Ba2Mg2CuAg (Imma) by rVV10 (remark: doubtful: it includes the strain energy of another functional's geometry) → enthalpy of mixing ΔH_mix from the P4/nmm end members BaMgCu and BaMgAg 4.608 meV per atom